First-principles data

| Compound | Symmetry | System | Functional | Surface energy of the lowest termination of (010) at the Mo-rich limit [J/m²] |
|---|---|---|---|---|
| B3Mo3Ni | Cmcm | face: (0 1 0), rich: Mo | r²SCAN | 3.21 |